First-principles data

## tetragonal IrRh₂Ga₃ (P4/mmm, tetragonal)
DFT (LDA) results
atomic volume: 13 Å^3/atom

## orthorhombic PbTi₂SnO₆ (Amm2, orthorhombic), +2.4% (001) biaxial strain
DFT (PBEsol) results
atomic volume: 13 Å^3/atom